First-principles data

Within r2SCAN+D3(BJ), C₇H₅BrO₂ [P2₁, No. 4] is found to have an average electron effective mass of 3.99 m_e.

ordered Cd₀.₄Zn₀.₆Se [I4̄m2, No. 119] (ε_biax = +1.2% in the (001) plane) was studied in PBEsol, where its average electron effective mass equals 0.07 m_e.

thortveitite-type magnesium diarsenate (ε_[010] = +2%, uniaxial) was studied in HSE06, where its average electron effective mass equals 0.41 m_e.

K₃AsP₂ [C2/c, No. 15] (ε_[100] = +1.6%, uniaxial) was studied in PBEsol (remark: doubtful), where its average electron effective mass equals 1.20 m_e.

Within r2SCAN, Mg₃Be₄STe₆ [R3m, No. 160] is found to have an average electron effective mass of 0.41 m_e.

mercury monoxide (HgO) [P3₂21, No. 154] (ε_biax = +0.75% in the (101̄0) plane) was studied in r2SCAN+D4, where its average electron effective mass equals 1.65 m_e.

Within HSE06, CsRb₂Ag₃As₂ [R3̄m, No. 166] (ε_biax = -4.5% in the (0001) plane) is found to have an average electron effective mass of 0.28 m_e.

HfSnO₄ [P4̄m2, No. 115] was studied in MS2, where its average electron effective mass equals 0.29 m_e.

Within r2SCAN+rVV10, SiN₂ [Pa3̄, No. 205] (ε_[001] = -2.4%, uniaxial) is found to have an average electron effective mass of 0.65 m_e.

Na2NiO2 [Immm] (-1.5% biaxial strain in the (100) plane) was studied in PBEsol, where its average electron effective mass equals 1.17 m_e.

Within MGGAC, SrCuSF [P4/nmm, No. 129] (ε_[001] = -3.6%, uniaxial) is found to have an average electron effective mass of 0.40 m_e.

Ni₃ZnO₇ [R3̄, No. 148] was studied in r2SCAN, where its average electron effective mass equals 1.50 m_e.